Simulation summary

lithium tantalum ruthenium silicide (LiTaRuSi) [F-43m]
functional: PBEsol
formation energy: -0.52 eV/atom

iron gallium sulfide (Fe2Ga2S5) [P63/mmc], isolated sheet, number of layers: 1
functional: r2SCAN+rVV10
remark: not the ground state
formation energy: -0.68 eV/atom

yttrium scandium aluminum oxide (Y3ScAl4O12) [Pm]
functional: r2SCAN+D3(BJ)-ATM
formation energy: -3.67 eV/atom

intermetallic Fe4Pt [I4/m]
functional: r2SCAN
formation energy: -0.17 eV/atom